According to DD-RSH-CAM, Pd_i in LiNbO3-type LiTaO3 (remark: the guest may have taken a host atom's site) has a distance between Pd and its nearest neighbor O in the +4 charge state of 1.94 angstrom, a distance between Pd and its nearest neighbor O in the +2 charge state of 2.17 angstrom, a distance between Pd and its nearest neighbor O in the +1 charge state of 2.17 angstrom and a distance between Pd and its nearest neighbor O in the 0 charge state of 2.07 angstrom.